Calculated properties

| Crystal | Space group | System | Functional | Result |
|---|---|---|---|---|
| Sr2YAlS5 | Cmc21 | holes | r2SCAN+SOC | 300 K Seebeck coefficient when doped to 1e+18 carriers per cubic centimeter 519 μV K⁻¹; 300 K Seebeck coefficient when doped to 1e+19 carriers per cubic centimeter 323 μV K⁻¹; 300 K Seebeck coefficient when doped to 1e+20 carriers per cubic centimeter 146 μV K⁻¹; 300 K Seebeck coefficient when doped to 1e+21 carriers per cubic centimeter 51 μV K⁻¹ |
| barium aluminate | Ama2 | electrons | r2SCAN+SOC | 300 K Seebeck coefficient when doped to 1e+18 carriers per cubic centimeter -396 μV K⁻¹; 300 K Seebeck coefficient when doped to 1e+19 carriers per cubic centimeter -206 μV K⁻¹; 300 K Seebeck coefficient when doped to 1e+20 carriers per cubic centimeter -65 μV K⁻¹ |
| CaS3O10 | P21/c | electrons | HSE06+SOC | 300 K Seebeck coefficient when doped to 1e+18 carriers per cubic centimeter -470 μV K⁻¹; 300 K Seebeck coefficient when doped to 1e+19 carriers per cubic centimeter -275 μV K⁻¹; 300 K Seebeck coefficient when doped to 1e+20 carriers per cubic centimeter -106 μV K⁻¹; 300 K Seebeck coefficient when doped to 1e+21 carriers per cubic centimeter 7 μV K⁻¹ |
| MgCdTe2 | P-4m2 | electrons | HSE06+SOC | 300 K Seebeck coefficient when doped to 1e+18 carriers per cubic centimeter -255 μV K⁻¹; 300 K Seebeck coefficient when doped to 1e+19 carriers per cubic centimeter -95 μV K⁻¹; 300 K Seebeck coefficient when doped to 1e+20 carriers per cubic centimeter -25 μV K⁻¹ |
| Ag2HgSnSe3S | Cm | electrons | HSE06+SOC | 300 K Seebeck coefficient when doped to 1e+18 carriers per cubic centimeter -195 μV K⁻¹; 300 K Seebeck coefficient when doped to 1e+19 carriers per cubic centimeter -64 μV K⁻¹ |
| strontium fluorapatite (Sr5(PO4)3F) | - | electrons | r2SCAN+SOC | 300 K Seebeck coefficient when doped to 1e+18 carriers per cubic centimeter -402 μV K⁻¹; 300 K Seebeck coefficient when doped to 1e+19 carriers per cubic centimeter -211 μV K⁻¹; 300 K Seebeck coefficient when doped to 1e+20 carriers per cubic centimeter -66 μV K⁻¹ |
| ScMo2O7F | P2/c | holes | HSE06+SOC | 300 K Seebeck coefficient when doped to 1e+18 carriers per cubic centimeter 649 μV K⁻¹; 300 K Seebeck coefficient when doped to 1e+19 carriers per cubic centimeter 451 μV K⁻¹; 300 K Seebeck coefficient when doped to 1e+20 carriers per cubic centimeter 254 μV K⁻¹; 300 K Seebeck coefficient when doped to 1e+21 carriers per cubic centimeter 88 μV K⁻¹ |
| barium yttrium tantalate | I4/m | holes | r2SCAN+SOC | 300 K Seebeck coefficient when doped to 1e+18 carriers per cubic centimeter 774 μV K⁻¹; 300 K Seebeck coefficient when doped to 1e+19 carriers per cubic centimeter 576 μV K⁻¹; 300 K Seebeck coefficient when doped to 1e+20 carriers per cubic centimeter 377 μV K⁻¹; 300 K Seebeck coefficient when doped to 1e+21 carriers per cubic centimeter 183 μV K⁻¹ |
| AgSb(PO4)2 | P-3 | holes | HSE06+SOC | 300 K Seebeck coefficient when doped to 1e+18 carriers per cubic centimeter 668 μV K⁻¹; 300 K Seebeck coefficient when doped to 1e+19 carriers per cubic centimeter 470 μV K⁻¹; 300 K Seebeck coefficient when doped to 1e+20 carriers per cubic centimeter 278 μV K⁻¹; 300 K Seebeck coefficient when doped to 1e+21 carriers per cubic centimeter 125 μV K⁻¹ |
| SrSi6N8 | Imm2 | electrons | HSE06+SOC | 300 K Seebeck coefficient when doped to 1e+18 carriers per cubic centimeter -563 μV K⁻¹; 300 K Seebeck coefficient when doped to 1e+19 carriers per cubic centimeter -365 μV K⁻¹; 300 K Seebeck coefficient when doped to 1e+20 carriers per cubic centimeter -173 μV K⁻¹; 300 K Seebeck coefficient when doped to 1e+21 carriers per cubic centimeter -41 μV K⁻¹ |
| Ca10(PO4)6Se | P-3 | electrons | r2SCAN+SOC | 300 K Seebeck coefficient when doped to 1e+18 carriers per cubic centimeter -485 μV K⁻¹; 300 K Seebeck coefficient when doped to 1e+19 carriers per cubic centimeter -291 μV K⁻¹; 300 K Seebeck coefficient when doped to 1e+20 carriers per cubic centimeter -124 μV K⁻¹; 300 K Seebeck coefficient when doped to 1e+21 carriers per cubic centimeter -30 μV K⁻¹ |
| NaZn(CO3)(OH) | Pc | electrons | r2SCAN+SOC | 300 K Seebeck coefficient when doped to 1e+18 carriers per cubic centimeter -410 μV K⁻¹; 300 K Seebeck coefficient when doped to 1e+19 carriers per cubic centimeter -219 μV K⁻¹; 300 K Seebeck coefficient when doped to 1e+20 carriers per cubic centimeter -71 μV K⁻¹ |
| Ba4Te2SeS | P2/m | holes | r2SCAN+SOC | 300 K Seebeck coefficient when doped to 1e+18 carriers per cubic centimeter 432 μV K⁻¹; 300 K Seebeck coefficient when doped to 1e+19 carriers per cubic centimeter 243 μV K⁻¹; 300 K Seebeck coefficient when doped to 1e+20 carriers per cubic centimeter 106 μV K⁻¹; 300 K Seebeck coefficient when doped to 1e+21 carriers per cubic centimeter 48 μV K⁻¹ |
| wurtzite-stannite Ag2ZnSiS4 | - | holes | r2SCAN+SOC | 300 K Seebeck coefficient when doped to 1e+18 carriers per cubic centimeter 554 μV K⁻¹; 300 K Seebeck coefficient when doped to 1e+19 carriers per cubic centimeter 357 μV K⁻¹; 300 K Seebeck coefficient when doped to 1e+20 carriers per cubic centimeter 178 μV K⁻¹; 300 K Seebeck coefficient when doped to 1e+21 carriers per cubic centimeter 64 μV K⁻¹ |
| HgGeS | Pmmn | holes | HSE06+SOC | 300 K Seebeck coefficient when doped to 1e+18 carriers per cubic centimeter -3 μV K⁻¹; 300 K Seebeck coefficient when doped to 1e+19 carriers per cubic centimeter -3 μV K⁻¹; 300 K Seebeck coefficient when doped to 1e+20 carriers per cubic centimeter 4 μV K⁻¹; 300 K Seebeck coefficient when doped to 1e+21 carriers per cubic centimeter 15 μV K⁻¹ |
| Na2Mg2RuH8 | Pbam | electrons | r2SCAN+SOC | 300 K Seebeck coefficient when doped to 1e+18 carriers per cubic centimeter -579 μV K⁻¹; 300 K Seebeck coefficient when doped to 1e+19 carriers per cubic centimeter -381 μV K⁻¹; 300 K Seebeck coefficient when doped to 1e+20 carriers per cubic centimeter -184 μV K⁻¹; 300 K Seebeck coefficient when doped to 1e+21 carriers per cubic centimeter -42 μV K⁻¹ |
| Zn2BeO3 | Imm2 | holes | r2SCAN+SOC | 300 K Seebeck coefficient when doped to 1e+18 carriers per cubic centimeter 598 μV K⁻¹; 300 K Seebeck coefficient when doped to 1e+19 carriers per cubic centimeter 400 μV K⁻¹; 300 K Seebeck coefficient when doped to 1e+20 carriers per cubic centimeter 213 μV K⁻¹; 300 K Seebeck coefficient when doped to 1e+21 carriers per cubic centimeter 72 μV K⁻¹ |
| ZnAlAsS | R3m | electrons | r2SCAN+SOC | 300 K Seebeck coefficient when doped to 1e+18 carriers per cubic centimeter -290 μV K⁻¹; 300 K Seebeck coefficient when doped to 1e+19 carriers per cubic centimeter -119 μV K⁻¹; 300 K Seebeck coefficient when doped to 1e+20 carriers per cubic centimeter -32 μV K⁻¹ |
| CsCl-type strontium sulfide | - | holes | HSE06+SOC | 300 K Seebeck coefficient when doped to 1e+18 carriers per cubic centimeter 528 μV K⁻¹; 300 K Seebeck coefficient when doped to 1e+19 carriers per cubic centimeter 331 μV K⁻¹; 300 K Seebeck coefficient when doped to 1e+20 carriers per cubic centimeter 151 μV K⁻¹; 300 K Seebeck coefficient when doped to 1e+21 carriers per cubic centimeter 45 μV K⁻¹ |
| BiAlTeO6 | P312 | holes | HSE06+SOC | 300 K Seebeck coefficient when doped to 1e+18 carriers per cubic centimeter 488 μV K⁻¹; 300 K Seebeck coefficient when doped to 1e+19 carriers per cubic centimeter 293 μV K⁻¹; 300 K Seebeck coefficient when doped to 1e+20 carriers per cubic centimeter 122 μV K⁻¹; 300 K Seebeck coefficient when doped to 1e+21 carriers per cubic centimeter 50 μV K⁻¹ |
| Sm3AuO6 | P-1 | electrons | HSE06 hybrid DFT | 300 K Seebeck coefficient when doped to 1e+18 carriers per cubic centimeter -633 μV K⁻¹; 300 K Seebeck coefficient when doped to 1e+19 carriers per cubic centimeter -435 μV K⁻¹; 300 K Seebeck coefficient when doped to 1e+20 carriers per cubic centimeter -237 μV K⁻¹; 300 K Seebeck coefficient when doped to 1e+21 carriers per cubic centimeter -58 μV K⁻¹ |
| Sr2La2O5 | Cmce | holes | r2SCAN+SOC | 300 K Seebeck coefficient when doped to 1e+18 carriers per cubic centimeter 646 μV K⁻¹; 300 K Seebeck coefficient when doped to 1e+19 carriers per cubic centimeter 448 μV K⁻¹; 300 K Seebeck coefficient when doped to 1e+20 carriers per cubic centimeter 255 μV K⁻¹; 300 K Seebeck coefficient when doped to 1e+21 carriers per cubic centimeter 106 μV K⁻¹ |
| neodymium oxybromide | P4/nmm | electrons | HSE06 hybrid DFT | 300 K Seebeck coefficient when doped to 1e+18 carriers per cubic centimeter -473 μV K⁻¹; 300 K Seebeck coefficient when doped to 1e+19 carriers per cubic centimeter -282 μV K⁻¹; 300 K Seebeck coefficient when doped to 1e+20 carriers per cubic centimeter -160 μV K⁻¹; 300 K Seebeck coefficient when doped to 1e+21 carriers per cubic centimeter -117 μV K⁻¹ |
| Sr8P5F | I-4 | holes | r2SCAN+SOC | 300 K Seebeck coefficient when doped to 1e+18 carriers per cubic centimeter 546 μV K⁻¹; 300 K Seebeck coefficient when doped to 1e+19 carriers per cubic centimeter 351 μV K⁻¹; 300 K Seebeck coefficient when doped to 1e+20 carriers per cubic centimeter 171 μV K⁻¹; 300 K Seebeck coefficient when doped to 1e+21 carriers per cubic centimeter 46 μV K⁻¹ |